Relaxed structures from a DFT study of these cases:
- interstitial O in Al3Ti (I4/mmm)
- interstitial O next to a vacancy of Ti in Al3Ti (I4/mmm)
- interstitial O next to a vacancy of Al in Al3Ti (I4/mmm)

They can include metastable forms and reference structures, such as a clean host or a free molecule. Learned potentials proposed many of the starting structures, and made any amorphous part.

A periodic cell (Al191OTi64), relaxed in r2SCAN:
256
Lattice="0 0 17.1116 0 15.3065 8.5558 -15.3065 0 8.5558" pbc="T T T"
Ti -0.003 0.004 0.003
Al 0 1.912 2.14
Al -3.827 -0.001 4.273
Al 0 -0.001 4.273
Ti -5.744 1.91 4.278
Ti -1.913 1.912 4.276
Al -3.829 3.822 4.277
Al -5.742 -0.001 6.417
Al -1.913 0.006 6.41
Al -7.657 1.91 6.417
Al -3.829 1.914 6.414
Al -5.746 3.823 6.416
Al -1.913 3.827 6.413
Al -3.833 5.73 6.419
Al -1.913 7.636 6.417
Al -0.026 9.555 6.443
Al -1.913 1.922 8.549
Al -1.913 9.584 8.502
Ti -3.83 0.01 8.551
Al -13.39 1.912 8.557
Al -9.565 1.912 8.557
Al -5.745 1.918 8.551
Ti -11.478 3.824 8.556
Ti -7.656 3.829 8.556
Ti -3.83 3.83 8.554
Al -9.568 5.741 8.557
Al -5.743 5.742 8.557
Al -1.913 5.738 8.558
Ti -3.824 7.649 8.559
Ti -0.003 7.649 8.559
Ti -7.656 7.655 8.558
Al -5.738 9.562 8.565
Al -5.746 0.01 10.695
Al -1.913 0.032 10.673
Al -11.475 1.908 10.696
Al -7.656 1.917 10.695
Al -3.835 1.927 10.688
Al -13.387 3.819 10.693
Al -9.567 3.827 10.695
Al -5.746 3.834 10.693
Al -1.913 3.828 10.693
Al -11.477 5.736 10.695
Al -7.658 5.745 10.696
Al -3.827 5.741 10.696
Al 0 5.741 10.696
Al -9.572 7.657 10.697
Al -5.741 7.655 10.697
Al -1.913 7.66 10.688
Al -7.657 9.566 10.699
Al -3.826 9.57 10.69
Al 0 9.57 10.69
Al -5.747 11.48 10.702
Al -1.913 11.48 10.681
Al -3.826 13.39 10.69
Al 0 13.39 10.69
Al -1.913 15.3 10.688
Al -3.855 0.041 12.834
Ti -13.389 1.91 12.834
Ti -9.563 1.909 12.835
Ti -5.752 1.928 12.833
Ti -1.913 1.91 12.829
Al -15.304 3.822 12.832
Al -11.474 3.821 12.834
Al -7.659 3.832 12.834
Al -3.829 3.831 12.832
Ti -13.381 5.725 12.833
Ti -9.571 5.744 12.835
Ti -5.744 5.743 12.834
Ti -1.913 5.741 12.832
Al -15.278 7.612 12.834
Al -11.486 7.656 12.838
Al -7.658 7.658 12.836
Al -3.827 7.654 12.828
Al 0 7.654 12.828
Ti -9.577 9.572 12.837
Ti -5.74 9.569 12.836
Ti -1.913 9.569 12.829
Al -7.658 11.48 12.835
Al -3.826 11.48 12.83
Al 0 11.48 12.83
Ti -9.577 13.388 12.837
Ti -5.74 13.391 12.836
Ti -1.913 13.391 12.829
Al -7.658 15.302 12.836
Al -13.391 -0.001 14.972
Al -1.913 0.017 14.973
Al -15.304 1.914 14.969
Al -11.476 1.91 14.973
Al -7.653 1.911 14.974
Al -3.833 1.923 14.975
Al -13.387 3.823 14.972
Al -9.567 3.827 14.974
Al -5.746 3.83 14.972
Al -1.913 3.826 14.969
Al -15.3 5.73 14.975
Al -11.48 5.742 14.974
Al -7.657 5.743 14.973
Al -3.829 5.739 14.969
Al -1.913 7.647 14.966
Al -13.402 7.659 14.975
Al -9.569 7.657 14.975
Al -5.742 7.654 14.972
Al -11.487 9.565 14.978
Al -7.654 9.569 14.976
Al -3.829 9.565 14.971
Al -13.408 11.48 15.004
Al -9.573 11.48 14.976
Al -5.741 11.48 14.976
Al -1.913 11.48 14.969
Al -11.487 13.394 14.978
Al -7.654 13.391 14.976
Al -3.829 13.394 14.971
Al -9.569 15.302 14.975
Ti -15.303 0.01 17.106
Ti -3.824 0.004 17.114
Al -13.388 1.918 17.107
Al -9.568 1.912 17.112
Al -5.743 1.912 17.113
Al -1.913 1.915 17.114
Ti -15.304 3.83 17.11
Ti -11.478 3.829 17.111
Ti -7.656 3.824 17.111
Ti -3.83 3.824 17.11
Al -13.39 5.742 17.113
Al -9.565 5.741 17.112
Al -5.745 5.735 17.107
Al -1.913 5.732 17.105
Ti -3.83 7.643 17.106
Ti -11.477 7.655 17.114
Ti -7.651 7.656 17.114
Al -1.913 9.542 17.074
Al -13.395 9.562 17.121
Al -9.566 9.567 17.115
Al -5.736 9.568 17.113
Ti -15.296 11.48 17.11
Ti -11.484 11.48 17.117
Ti -7.653 11.48 17.114
Ti -3.817 11.48 17.13
Ti -0.01 11.48 17.13
Al -13.395 13.398 17.121
Al -9.566 13.392 17.115
Al -5.736 13.392 17.113
Al -1.913 13.417 17.074
Ti -11.477 15.304 17.114
Ti -7.651 15.304 17.114
Al -1.913 11.48 19.131
Al -15.298 1.927 19.244
Al -13.387 3.834 19.249
Al -5.746 3.819 19.249
Al -1.913 3.825 19.249
Al -3.835 5.726 19.244
Al -1.913 7.621 19.229
Al -3.829 9.532 19.236
Al -3.829 13.428 19.236
Al -13.387 0.01 19.25
Al -11.477 1.917 19.251
Al -7.658 1.908 19.252
Al -3.827 1.912 19.251
Al -9.567 3.827 19.251
Al -11.475 5.745 19.252
Al -7.656 5.736 19.251
Al -5.746 7.643 19.25
Al -13.392 7.655 19.253
Al -9.561 7.657 19.253
Al -11.476 9.566 19.255
Al -7.646 9.569 19.252
Al -13.386 11.48 19.258
Al -9.561 11.48 19.255
Al -5.726 11.48 19.257
Al -11.476 13.393 19.255
Al -7.646 13.391 19.252
Al -13.392 15.304 19.253
Al -9.561 15.302 19.253
O -1.913 11.48 21.282
Al -15.278 0.041 21.39
Ti -13.381 1.928 21.388
Ti -9.571 1.909 21.391
Al -15.304 3.831 21.388
Al -11.474 3.832 21.39
Al -7.659 3.821 21.39
Ti -13.389 5.743 21.39
Ti -9.563 5.744 21.391
Ti -5.752 5.725 21.388
Ti -1.913 5.743 21.385
Al -3.855 7.612 21.39
Al -11.475 7.658 21.392
Al -7.647 7.656 21.394
Ti -1.913 9.446 21.367
Ti -13.393 9.569 21.392
Ti -9.556 9.572 21.393
Ti -5.712 9.567 21.392
Al -11.475 11.48 21.391
Al -7.63 11.48 21.395
Ti -13.393 13.391 21.392
Ti -9.556 13.388 21.393
Ti -5.712 13.393 21.392
Ti -1.913 13.514 21.367
Al -11.475 15.302 21.392
Al -7.647 15.304 21.394
Al -3.837 11.48 21.519
Al -15.3 1.923 23.531
Al -11.48 1.911 23.53
Al -13.387 3.83 23.527
Al -9.567 3.827 23.53
Al -15.304 5.739 23.525
Al -11.476 5.743 23.529
Al -7.653 5.742 23.53
Al -13.391 7.654 23.528
Al -9.564 7.657 23.531
Al -5.731 7.659 23.53
Al -15.304 9.565 23.527
Al -11.479 9.569 23.532
Al -7.646 9.565 23.534
Al -13.392 11.48 23.532
Al -9.56 11.48 23.532
Al -15.304 13.394 23.527
Al -11.479 13.391 23.532
Al -7.646 13.394 23.534
Al -9.564 15.302 23.531
Al -5.731 15.301 23.53
Al -3.8 9.555 23.555
Al -5.725 11.48 23.559
Al -3.8 13.405 23.555
Al -0.026 13.405 23.555
Al -1.913 13.376 25.613
Ti -15.304 3.824 25.665
Al -13.388 5.735 25.663
Ti -15.303 7.643 25.662
Ti -11.482 7.656 25.67
Al -13.397 9.568 25.669
Al -9.567 9.567 25.671
Ti -11.48 11.48 25.67
Ti -7.649 11.48 25.673
Ti -3.837 11.48 25.666
Al -13.397 13.392 25.669
Al -9.567 13.392 25.671
Al -5.738 13.398 25.677
Ti -11.482 15.304 25.67
Ti -7.656 15.304 25.67
Al -15.298 5.726 27.8
Al -13.387 7.643 27.806
Al -15.304 9.532 27.792
Al -11.487 9.569 27.808
Al -13.407 11.48 27.813
Al -9.572 11.48 27.811
Al -15.304 13.428 27.792
Al -11.487 13.391 27.808
Al -7.657 13.393 27.81
Al -9.572 15.302 27.809
Al -5.741 15.304 27.809
Ti -13.421 9.567 29.948
Ti -13.421 13.393 29.948
Al -11.503 11.48 29.951
Al -11.486 15.304 29.95
Al -15.296 11.48 30.074
Al -13.402 15.301 32.086
